Simulation summary

[r2SCAN+rVV10] Mg substituting for Cu at the coincidence interface of Al-terminated θ-CuAl2(001) with two sheets of graphene, one solute atom per 1.08 nm², matched at 3:20 surface cells, rotated by 15°, graphene strained by 3.5% and -0.4% (remark: not checked against measurements; an idealized interface, with no sites tried inside the graphene; a lower, rearranged form isn't counted; may depend strongly on the coverage; a lower, rearranged form on a fracture surface isn't counted): free-surface segregation energy from a substitutional site in bulk CuAl2 (negative if bound) (solute on the graphene fracture surface) = 1.14 eV